First-principles data

With DFT (PBEsol), we obtain for LaScAl2O6 (space group I-42m) (P = 1.5 GPa) a calculated direct band gap of 3.002 eV.
With DFT (PBE), we obtain for BaPbTi2O6 (space group Pm) (remark: doubtful: it includes the strain energy of another functional's geometry) an enthalpy of formation of -2.89 eV per atom.
Calculations on high-temperature tetragonal niobium oxide phosphate (initial structure: P4/n) with HSE06 hybrid DFT yield a calculated direct band gap of 5.237 eV.
Calculations on WVS4 (space group P-6m2) with HSE06 hybrid DFT yield a net spin moment of 0.17 μB/atom.